Ga-doped rutile TiO₂ with 2 Ga replacing Ti and 1 O vacancy per 8 formula units, lowest arrangement found, (110) film clamped to the lattice of MoO2, space group P1, the ideal rutile cell's axes a ≤ b / DFT (LDA) (remark: not checked against measurements; for one orientation of the dopants; the film keeps a shear from its dopants' order) / a 4.720 Å / unit cell parameter b 4.733 Å / cell length c 2.758 Å
cubic diamond (C), substitutional Au atom, charge -2, spin 1/2, about Cs symmetry, nucleus: C with 4 C at 1.52 to 1.55 Å, 2.32 Å from the atom with the most spin, mean of 2 alike / r2SCAN on HSE06 geometries / Voronoi atomic spin population ρ 0.026 electrons
hafnon (HfSiO₄), La substitutional on Hf neighboring a N substitutional on O, in its lowest form at each charge / hybrid DFT (HSE06) (remark: the pair may not be bound; the supercell may bias an open shell's anisotropy; not checked against measurements) / lowest principal elastic dipole moment at charge -1 and EF = Ev (positive sign: defect expands the lattice) 26.9 eV / intermediate principal value of the elastic dipole tensor (positive = expansive) for charge state -1, Fermi level at the VBM 29.2 eV / most positive principal value of the elastic dipole tensor for charge state -1, Fermi level pinned at the VBM (positive for an expansive defect) 31.5 eV
amorphous ternary oxide containing indium and gallium in a mole ratio of 3 to 1, In atom (neighbours O at 2.14, 2.14, 2.16, 2.21, 2.22 and 2.25 Å; nearest metal In at 2.99 Å; 2.77 Å from the defect) at an O vacancy with one H 3.9 Å away (charge 0; as H on metal; the missing O was bonded to 1 In and 2 Ga; the metals nearest to the vacant site are Ga at 1.4 Å, In at 2.2 Å, In at 2.5 Å, In at 2.6 Å and In at 3.6 Å) / DFT (r2SCAN) (remark: a learned potential made the glass; this form is never the stable one in HSE06) / s-like net spin within the atom's PAW radius 0.002 electrons / p-electron spin moment of the atom within its PAW sphere 0.002 electrons / d contribution to the atomic spin moment inside the PAW sphere 0.002 electrons
baddeleyite (ZrO₂), Ir substitutional on Zr, net spin 0 μB at charge -1 and 1 μB at charge -2 / hybrid DFT (HSE06) (remark: a lower electronic state was found; one charge is never the lowest (negative U); from an extrapolated curve; such values missed their lab check) / relaxation energy in charge state -2, from the equilibrium geometry of charge state -1 1.76 eV
hydroxylated monoclinic HfO2(001), with 7.6 bridging OH per nm², band of the O-H stretch of hydrogen-bonded OH bonded to two Hf (the lower in wavenumber of 2 such; one mode per cell) at the reacting site after the step O-H* + MoO2Cl2 → O-MoO2Cl* + HCl, 1.1 nm² cell / DFT (PBEsol) (remark: not checked against measurements; the product may have lower forms) / out-of-plane IR intensity per cell 2.5 km/mol
4H-SiC, Zn substitutional on C, 4H polytype, hexagonal (h) C site, neutral, 2 unpaired electrons / r2SCAN + T-matrix (remark: not checked against measurements; leaves out scattering by the defect's spin or reorientation) / lowest resonant phonon-scattering frequency, sharp or broad, from the scattering phase shifts 3.9 THz
Ti₅Si₃ (P6₃/mcm), B interstitial, most stable site, B next to 6 Ti, B taken from B2H6 with release of H2 / r2SCAN+rVV10 on rescaled r2SCAN geometries (remark: not checked against measurements) / energy of solution ΔE_sol (ZPE not included) -1.08 eV / solution energy including r2SCAN zero-point energy -1.42 eV
amorphous ternary oxide containing indium and zinc in a mole ratio of 1 to 1, O atom (bonded to 3 In and 1 Zn; 2.87 Å from the defect) at an O vacancy with one H 4.1 Å away (charge -1; as H on metal; the missing O was bonded to 2 In and 2 Zn; the metals nearest to the vacant site are Zn at 1.6 Å, In at 1.8 Å, In at 2.5 Å, In at 3.1 Å and Zn at 3.3 Å) / LAK on r2SCAN geometries (remark: such values missed their lab check; a learned potential made the glass; metals trap two of the electrons, and in HSE06 such forms are almost never as stable as charge +1) / ¹⁷O quadrupole coupling C_Q (eQV_zz/h) -1.59 MHz
a single Cl adatom on Pd(100) / transition-state theory on RPBE with PBEsol's prefactor (remark: the same calculation in r2SCAN+rVV10 missed its lab check on barriers; the slab's magnetism may be an artefact; only a scale, as the barrier is under 3 kT) / k_hop per path along the easiest direction (T = 25 °C) 1.7e+11 s⁻¹ / k_hop per path along the easiest direction (T = 100 °C) 2.8e+11 s⁻¹ / k_hop per path along the easiest direction (T = 250 °C) 4.9e+11 s⁻¹ / k_hop per path along the easiest direction (T = 400 °C) 6.8e+11 s⁻¹
hexagonal La2O3 (P-3m1), Si on La's site, charge 0, spin 1/2, about Cs symmetry, nucleus: La with 7 O at 2.39 to 2.85 Å, with the most spin, mean of 2 alike / hybrid DFT (HSE06) (remark: hardly checked against measurements for such a metal; this charge is never the stable one; probably depends on the cell's size; the orbital term is left out, and may be large; the isotropic part lacks core polarization) / principal ¹³⁹La hyperfine coupling of smallest magnitude 21.4 MHz / intermediate-magnitude principal value of the ¹³⁹La hyperfine tensor 22.6 MHz / lanthanum-139 principal hyperfine constant Azz (largest in magnitude) 53.4 MHz
Pca2₁ ZrO₂ with 6.25% Ga on cation sites, compensated by vacancies on 1.56% of O sites, (001) film at -3% biaxial strain, one quasi-random Zr30Ga2O63 cell, uniform polarization reversal with oxygen crossing the cation planes, through Pbcm / r2SCAN+rVV10 (remark: not checked against measurements) / switching barrier Eb 88.3 meV per formula unit / ΔE(reversed − initial), same dopant site occupancy 13.3 meV per formula unit / switched charge density along c divided by two (Ps) 69.3 μC cm⁻²
Ru (P6₃/mmc), substitutional-interstitial Cu-B pair (Cu on the Ru site), 96-site supercell / DFT (r2SCAN) (remark: not checked against measurements) / binding energy (most stable structure identified, positive for attraction and negative for repulsion) 0.237 eV
amorphous In-Ga-Zn-O (In:Ga:Zn = 1:3:2), O atom (bonded to 1 In, 1 Ga and 1 Zn; to 1 In, 1 Ga and 2 Zn without the defect; 3.02 Å from the defect) at an O vacancy with one H 2.5 Å away (charge -1; as H on metal; the missing O was bonded to 2 In, 1 Ga and 1 Zn; the metals nearest to the vacant site are In at 1.8 Å, In at 1.9 Å, Ga at 2.3 Å, Zn at 2.5 Å and Zn at 3.7 Å) / DFT (r2SCAN) (remark: not checked against measurements; a learned potential made the glass; metals trap two of the electrons, and in HSE06 such forms are almost never as stable as charge +1; without the cell's charged background, about 0.2 eV higher per unit of positive charge; with the core hole its sign may differ) / initial-state O 1s core-level shift (CLS) from the mean O binding energy in the defect-free film -0.23 eV / O 1s binding energy shift in the initial-state approximation, relative to the same atom without the defect -0.49 eV
BN (F-43m), O on N's site next to a vacancy of B, charge -1, spin 1/2, about Cs symmetry, nucleus: O with 3 B at 1.52 Å, part of the defect, 2.82 Å from the atom with the most spin / DD-PBE0 on HSE06 geometries / isotropic hyperfine parameter a for ¹⁷O 3.20 MHz / ¹⁷O anisotropic hfi parameter (A∥ − a)/2 -0.48 MHz / CQ(¹⁷O) 8.51 MHz / Voronoi atomic spin population ρ 0.001 electrons
substitutional F on the O site in amorphous In-Zn-O (In:Zn = 1:2), at an O site originally bonded to Zn at 1.92 Å, Zn at 1.99 Å, Zn at 2.08 Å, In at 2.10 Å / DFT (r2SCAN) (remark: a learned potential made the glass; not checked against measurements; one site in one model) / reaction energy for filling the oxygen vacancy with ½F₂ (charge state +2 → +1, Fermi level at the CBM, negative if favorable) -3.59 eV
adsorbate-free W(110), band of the C-O stretch of O bonded to C and W (mixed with the antisymmetric deformation of CH3 bonded to C; the higher in wavenumber of 2 such; one mode per cell) at the reacting site after the step Ru(dmbd)(CO)3 → Ru(dmbd)(CO)2* + CO* (dmbd = 2,3-dimethylbutadiene), 1.1 nm² cell / rev-vdW-DF2 (remark: not checked against measurements; the product may have lower forms) / out-of-plane IR intensity per cell 7.2 km/mol
InGaZnO₄ (P2/m), Re substitutional on Ga, Ga and Zn ordered in rows, charge +1, spin 3/2, about C1 symmetry / hybrid DFT (HSE06) / net spin magnetization summed over all Ga sites 0.04 electrons / net spin magnetization summed over all In sites 0.02 electrons / net spin magnetization summed over all O sites 0.69 electrons / net spin magnetization summed over all Re sites 2.21 electrons / net spin magnetization summed over all Zn sites 0.04 electrons
amorphous In-Zn oxide (In:Zn = 2:1), H atom (neighbours In at 1.81 Å (which has 4 O), In at 2.16 Å (5 O); nearest O at 2.44 and 2.71 Å) at an O vacancy holding two H (charge 0; as two H on metals; the missing O was bonded to 4 In; nearest metals In at 2.1 Å, In at 2.3 Å, In at 2.4 Å, In at 2.8 Å and Zn at 3.7 Å) / LAK on r2SCAN geometries (remark: such values missed their lab check, which had only other elements; a learned potential made the glass) / ²H QCC (C_Q) 0.058 MHz / EFG asymmetry parameter η 0.20
CH₃N adsorbed on the Al-terminated NiAl(100) surface / r2SCAN+rVV10//rev-vdW-DF2 (remark: the same calculation in rev-vdW-DF2 missed its lab check) / formation energy relative to CH₄(g), NH₃(g) and H₂(g) 0.19 eV
HfAl₂O₅ glass, reaction Al-O + H2 → Al-H + H-O of one molecule with one Al-O bond, at one 1.66 Å bond picked for a low transition state, with the attacked Al bonded to 4 O, and the leaving O to 2 Al at an angle of 139° to the bond / rev-vdW-DF2 on r2SCAN+rVV10 geometries (remark: barely checked against measurements; a learned potential made the glass; other bonds change too; probably about 0.2 eV too low, to judge by coupled cluster on molecules; the search is unsure in glasses with a metal; the attacked bond doesn't fully break) / energy of the activated complex relative to the free gas and the bare glass 1.40 eV / activation energy relative to the molecule's lowest-energy state next to the bond 0.81 eV
InAs (F-43m), in compression along [110], other stresses relaxed / DFT (PBEsol) / compressive Cauchy stress at a compressive strain of 0.8% 0.59 GPa / compressive Cauchy stress at a compressive strain of 2% 1.49 GPa / compressive Cauchy stress at a compressive strain of 4% 3.14 GPa / compressive Cauchy stress at a compressive strain of 6% 4.87 GPa / compressive Cauchy stress at a compressive strain of 8% 6.69 GPa / compressive Cauchy stress at a compressive strain of 10% 8.53 GPa
an extra In atom in amorphous Ti47N33O20, relaxed from the largest voids, mean over sites / DFT (r2SCAN) (remark: this method missed its lab check; a learned potential made the glass; the glass settled further at some sites; a lower path may be missing; single hops understate the barrier to diffusion) / Em of the easiest single hop 1.74 eV / transition-state solution energy for the easiest hop, relative to bulk indium 3.25 eV
clean (100)-oriented TiN surface, surface Ti atom (bonded to 5 N, and to Si of the adsorbate; level with the adsorbate-free surface's top heavy atom) beside the adsorbed product of the step SiH(NMe2)3 → SiH(NMe2)2* + NMe2*, coverage 0.86 per nm² / PBEsol ΔSCF on r2SCAN+rVV10 geometries (remark: its lab check passed, but had no case like this; the program warned about the relaxation's electronic state; its calibration, in a metal, may not carry over; the product may have lower forms) / Ti 2p3/2 binding energy (referenced to the Fermi level, calibrated to one measured line) 454.71 eV
C-type Y₂O₃, Co substitutional on Y, charge -2, spin 1, on the Y site with 6 O at a mean 2.28 Å, about C1 symmetry, nucleus: O with 1 Co at 2.09 Å and 3 Y at 2.22 to 2.29 Å, 2.09 Å from the atom with the most spin / r2SCAN on HSE06 geometries / CQ(¹⁷O) -2.16 MHz / Voronoi atomic spin population ρ 0.023 electrons
amorphous In-Ga-Zn-O (In:Ga:Zn = 5:1:6), O atom (neighbours Ga at 1.84 Å (which has 4 O), Zn at 2.01 Å (4 O), In at 2.11 Å (5 O); 3.6 Å from the defect) at an O vacancy holding one H (charge -1; as H on metal; the missing O was bonded to 4 Zn; nearest metals Zn at 1.8 Å, Zn at 1.9 Å, Zn at 2.1 Å, Zn at 2.1 Å and Ga at 3.5 Å) / HSE06 ΔSCF on r2SCAN geometries (remark: not checked against measurements; a learned potential made the glass; it may ionize in a larger cell; metals trap two of the electrons, and in HSE06 such forms are almost never as stable as charge +1; without the cell's charged background, about 0.2 eV higher per unit of positive charge) / ΔEB(O 1s) with respect to the pristine-film O average 0.25 eV
bixbyite In₂O₃ (Ia-3), C substitutional on O, charge +3, spin 1/2, about C1 symmetry, nucleus: In with 5 O at 2.04 to 2.33 Å, 3.8 Å from the atom with the most spin / r2SCAN on HSE06 geometries (remark: this charge is never the stable one; the isotropic part lacks core polarization) / ¹¹⁵In isotropic hyperfine constant 204 MHz / ¹¹⁵In anisotropic HF coupling A_aniso (A∥ = A_iso + 2A_aniso) 4.59 MHz
adsorbate-free Au(111), band of the rock of CH3 bonded to Si (the highest in wavenumber of 3 such; 3 modes per cell) at the reacting site after the step SiMe3(NMe2) → SiMe3* + NMe2*, 1.2 nm² cell / rev-vdW-DF2 (remark: such values missed their lab check in r2SCAN+rVV10; the real surface's full reconstruction is left out; the product may have lower forms) / ω_harm (intensity-weighted mean) 810 cm-1
reaction ZrCpCl2* + AlH3Cl* → ZrHCpCl2* + AlH2Cl* on Al-terminated D023-ZrAl3(110) / rev-vdW-DF2 (remark: this method missed its lab check) / activation barrier with respect to the separately adsorbed reactants 0.98 eV
K atom inserted into amorphous Pd₈₀Si₂₀, relaxed from the largest voids, mean over sites / RPBE on r2SCAN geometries (remark: the same calculation in r2SCAN missed its lab check; a learned potential made the glass; single hops understate the barrier to diffusion) / Em of the easiest single hop 1.23 eV
CCCH₂CH₂CHO* + O* → CCCH₂CH₂CO* + OH* step on the (100) surface of Ir / harmonic transition-state theory on rev-vdW-DF2 (remark: this method missed its lab check on barriers) / common logarithm of the rate constant of the forward reaction in s⁻¹ per site, at 200 °C and unit coverages 8.3 / common logarithm of the rate constant of the forward reaction in s⁻¹ per site, at 300 °C and unit coverages 9.1 / common logarithm of the rate constant of the forward reaction in s⁻¹ per site, at 400 °C and unit coverages 9.7 / log10 of the reverse rate coefficient in s⁻¹ per surface site at 300 °C, for unit coverages of the reacting species 2.6
antipolar orthorhombic (Pbca) HfO2 with Y on 6.25% of the cation sites and compensating vacancies on 1.56% of the O sites, clamped to the polar phase's (001) plane at -2% biaxial strain, in its own lowest orientation, one quasi-random Hf30Y2O63 cell / r2SCAN+rVV10 / average effective coordination number of Y 6.9 / mean bond length around Y 2.284 Å / average effective coordination number of Hf 6.6 / mean bond length around Hf 2.126 Å / average effective coordination number of O 3.4 / mean bond length around O 2.131 Å